{"compound": "ordered Ge0.25Si0.75", "space_group": "C2/m", "system": "uniaxial strain ε = -1.5% along [100]", "method": "DFT-PBE", "strain energy [meV atom⁻¹]": 2.450, "uniaxial stress (+ tensile, − compressive) [GPa]": -2.449}
{"compound": "ZnSiN2 (zinc silicon nitride)", "space_group": "P21/c", "system": "-1% equibiaxial strain in (001)", "method": "DFT-PBE", "strain energy [meV atom⁻¹]": 2.559, "avg. in-plane stress (+ = tension) [GPa]": -3.249}
{"compound": "zinc-blende aluminum monophosphide", "space_group": "F-43m", "system": "-0.5% equibiaxial strain in (110)", "method": "DFT (LDA)", "strain energy [meV atom⁻¹]": 0.596, "avg. in-plane stress (+ = tension) [GPa]": -0.906}
{"compound": "ScGe2InTe5", "space_group": "P3m1", "system": "+0.5% equibiaxial strain in (0001)", "method": "DFT-PBE", "remark": "doubtful: it includes the strain energy of another functional's geometry", "strain energy [meV atom⁻¹]": 1.183}